Task: estimate the DFT-r2SCAN result for an O atom (bonded to 1 Ga and 2 Zn; 3.16 Å from the defect) at an O vacancy holding one H (charge -1; as H on metal; the missing O was bonded to 1 Ga and 2 Zn; nearest metals Ga at 1.8 Å, Zn at 2.1 Å, In at 2.5 Å, Zn at 3.0 Å and Zn at 3.4 Å) in amorphous InGaZnO4 (remark: such values missed their lab check; a learned potential made the glass; metals trap two of the electrons, and in HSE06 such forms are almost never as stable as charge +1; includes a lasting rearrangement of the glass).
Answer: ¹⁷O quadrupole coupling constant (C_Q) 5.26 MHz and η (EFG) 0.43

Q: What does DD-PBE0 on HSE06 geometries give for a pair made of germanium on a lattice site and chromium at an interstitial site ($\mathrm{Ge_{Si}}$–$\mathrm{Cr_{i}}$) in diamond cubic elemental silicon (charge +1, spin 5/2, about C2v symmetry, nucleus: Ge with 4 Si at 2.39 to 2.47 Å and 1 Cr at 2.78 Å, part of the defect, 2.78 Å from the atom with the most spin) (remark: the isotropic part lacks core polarization)?
A: The isotropic component of the germanium-73 hyperfine tensor is 0.30 MHz and the uniaxial part (A∥ − A$_{iso}$)/2 of the Ge-73 hyperfine tensor is -0.75 MHz.

Task: estimate the DFT-HSE06 result for Mg on Si's site next to interstitial H in alpha-quartz SiO2 (P3221) (net spin 1 μB at charge -2 and 0 μB at charge -3) (remark: one charge is never the lowest (negative U); the pair isn't bound at some charges; an unsure charge correction).
Answer: ΔQ (-2/-3) 7.33 amu^½ Å and maximum atomic displacement between charge states -2 and -3 1.46 Å

Q: What does r2SCAN+rVV10 give for an isolated slab with 5 metal-atom layers built from bulk antipolar Pbca HfO$_2$ in the (210) orientation (orientation given in the axes of a 10.0 × 5.2 × 5.0 Å cell, both faces clean) (remark: this method missed its lab check)?
A: The percent change in the distance between cation planes 1 and 2 with respect to the bulk (counting from the side with the higher vacuum level) is -10.1 %, the percent change in the distance between cation planes 2 and 3 with respect to the bulk (counting from the side with the higher vacuum level) is 3.3 %, the percent change in the distance between cation planes 3 and 4 with respect to the bulk (counting from the side with the higher vacuum level) is 5.8 % and the percent change in the distance between cation planes 4 and 5 with respect to the bulk (counting from the side with the higher vacuum level) is -16.2 %.